Simulation summary

## reaction Rh(C2H4)2(Cp)* + O* → Rh(C2H4)2* + cyclo[CH(O)CHCHCHCH]* on Rh(111) precovered with 5.1 O per nm², in-plane cell area 1.57 nm²
RPBE//rev-vdW-DF2 results
remark: only an estimate, as no saddle converged
Ea relative to separately adsorbed reactants: 1.57 eV

## the reaction Hf(CH3)2Cp2* + H* → Hf(CH3)2(Cp)* + CpH* on Hf/N-terminated HfN(100)
optB88-vdW//rev-vdW-DF2 results
remark: the same calculation in rev-vdW-DF2 missed its lab check; an adsorbed state has a lower form, perhaps behind a barrier; the saddle is only one stage's, and another may be higher; a lower minimum lies just before the saddle; DFT didn't follow the whole path
Ea relative to separately adsorbed reactants: 1.39 eV

## surface reaction Ru(C2H5)Cl3(ads) + H(ads) → RuCl3(ads) + C2H6(ads) on Al/Ru-terminated RuAl(110)
RPBE//rev-vdW-DF2 results
remark: the saddle is only one stage's, and another may be higher; DFT didn't follow the whole path
Ea relative to separately adsorbed reactants: 0.74 eV

## reaction of adsorbed Al(CH3)2Cl with adsorbed ZrCl4 to adsorbed Al(CH3)2Cl2 and adsorbed ZrCl3 on Al-terminated D0₂₃-ZrAl3(110)
r2SCAN+rVV10//rev-vdW-DF2 results
remark: the same calculation in rev-vdW-DF2 missed its lab check; the saddle is only one stage's, and another may be higher; DFT didn't follow the whole path
Ea relative to separately adsorbed reactants: 1.45 eV

## cyclo[CH(O)CH2CH2CHCHCH2CH2CH]* + O* → cyclo[CCH(O)CH2CH2CHCHCH2CH2]* + OH* on Ir(100)
RPBE//rev-vdW-DF2 results
Ea relative to separately adsorbed reactants: 0.66 eV

## the reaction Al(CH3CH(CH2)CH3)3* + CuCl* → Al(CH3CH(CH2)CH3)3Cl* + Cu* on Al/Cu-terminated η2-CuAl(001) (axes b < c < a)
optB88-vdW//rev-vdW-DF2 results
remark: the same calculation in rev-vdW-DF2 missed its lab check; a pose with a barely broken bond is lower; only an estimate, as no saddle converged
Ea relative to separately adsorbed reactants: 1.66 eV

## reaction H2* + F* → HF* + H* on Si-terminated ZrSi2(021) (axes c < a < b)
RPBE//rev-vdW-DF2 results
Ea relative to separately adsorbed reactants: 1.12 eV

## the reaction Ni(EtCp)* + H* → Ni* + EtCpH* on Ni/Si-terminated NiSi(010) (axes b < a < c), EtCpH: 1-ethylcyclopentadiene
optB88-vdW//rev-vdW-DF2 results
remark: the same calculation in rev-vdW-DF2 missed its lab check; the surface itself rearranges; only an estimate, as no saddle converged
Ea relative to separately adsorbed reactants: 1.87 eV

## the reaction Co(tmeda)Cl2* + B* → Co(tmeda)Cl* + BCl* on Co(0001), tmeda: tetramethylethylenediamine
rev-vdW-DF2 results
remark: this method missed its lab check; a bond is so stretched that an adsorbate may be little more than its pieces; the path may not begin at the reactant's pose; only an estimate, as no saddle converged; further bonds break past the saddle
Ea relative to separately adsorbed reactants: 0.98 eV

## reaction TiF4* + SiCl3* → TiF3* + SiCl3F* on Si/Ti-terminated C54-TiSi2(131) (axes a < b < c)
r2SCAN+rVV10//rev-vdW-DF2 results
remark: the same calculation in rev-vdW-DF2 missed its lab check; further bonds break past the saddle
Ea relative to separately adsorbed reactants: 1.35 eV

## reaction Ti(N(CH3)2)* + H* → Ti* + HN(CH3)2* on Si/Ti-terminated Ti5Si3(0001)
rev-vdW-DF2 results
remark: this method missed its lab check; the program warned about an electronic state; the saddle is only one stage's, and another may be higher; DFT didn't follow the whole path
Ea relative to separately adsorbed reactants: 1.98 eV

## surface step CH3NC(CH3)NCH2* + O* → CH3NC(CH3)NCH* + OH* on the (111) face of copper
RPBE//rev-vdW-DF2 results
Ea relative to separately adsorbed reactants: 0.75 eV